* P-31m Ta2N (0001) contact to P63/mmc Zr2N2S (0001): r2SCAN+rVV10 with HSE06 band edges (remark: this method failed a lab check: a barrier's change between two metals on one substrate) barrier height Φ_Bn -0.19 eV, barrier height Φ_Bp 1.62 eV
* P21/c ZrO2(110) on graphene: r2SCAN+rVV10 (remark: an idealized interface; this method failed its lab check) inverse interfacial capacitance density in the static limit 8.7 m²/F, interface contribution to EOT (relaxed ions) 3.0 angstrom
* P63mc MoN (10-10)/P-42m AgIn5Se8 (001): r2SCAN+rVV10 (remark: this method failed a lab check: work of separation) interface separation energy 0.97 J/m²
* P6/mmm AlB2 (10-11)/Amm2 BaTiO3 (100): r2SCAN+rVV10 shortest interfacial contact distance 1.52 angstrom, interface dipole barrier 0.22 eV
* Pnma GeSe (100)/P21212 As2SO6 (001): r2SCAN+rVV10 interface separation energy 0.25 J/m², shortest interfacial contact distance 3.03 angstrom, interface dipole barrier 0.09 eV
* Ge (001) contacted by Ca5Ag3: r2SCAN interfacial energy σ -0.71 J/m²
* Ag(111) on TeO2(101) (paratellurite structure): r2SCAN+rVV10 with HSE06 band edges barrier height Φ_Bn 1.38 eV
* W0.25Mo0.75Te2/WS2 bilayer: r2SCAN+rVV10 E_b 17.48 meV/Å^2, interlayer spacing 3.673 angstrom, interfacial dipole step ΔV -0.031 eV
* crystalline Ru electrode on HfSiO4, with 7 interfacial O atoms per nm²: r2SCAN (remark: a learned potential made the glass; this method failed its lab check) eWF 5.937 eV
* I-42d ZnSiAs2(101) on I-42d AgAlS2(101): r2SCAN+rVV10 with HSE06 band edges (remark: this method missed its lab check) VBM of ZnSiAs2 relative to AgAlS2 1.02 eV, CBM of ZnSiAs2 relative to AgAlS2 -0.48 eV
* amorphous SiO2/predominantly crystalline HfO2 with an oxide layer of 75% barium and 25% titanium: r2SCAN (remark: a learned potential made the glass) ΔV_T -1.033 V, thickness gain 2.960 angstrom, energy per cation relative to the crystalline oxide -1.237 eV
* Te substituting for Si at the TiSi(010)/Si(110) interface, sheet concentration of 1.59×10¹⁴ atoms/cm²: HSE06 (remark: the contact is strongly strained; an idealized interface; the same calculation in r2SCAN failed its lab check) segregation energy relative to bulk silicon -2.83 eV, dopant energy at the interface relative to that in bulk TiSi -3.06 eV, site energy inside TiSi with respect to that inside Si 0.23 eV